MgZnSn2O6 (R3), at 6 GPa by DFT (r2SCAN) => me* 0.28 m0
Sr2TiSnO6 (P4mm), biaxially strained by +0.75% in the (001) plane by DFT (PBE) => me* 3.01 m0